{"compound": "HfO2", "space_group": "Pca21", "system": "Sr on Hf's site, charge -1, spin 1/2, about C1 symmetry, nucleus: Sr with 8 O at 2.32 to 3.04 Å, part of the defect, 2.33 Å from the atom with the most spin", "method": "PBEsol on HSE06 geometries", "remark": "this charge is never the stable one; the electron may be partly the host's own; the isotropic part lacks core polarization", "a_iso(⁸⁷Sr) [MHz]": -13.8, "dipolar hyperfine coupling constant T of ⁸⁷Sr (A∥ = a_iso + 2T) [MHz]": -7.10}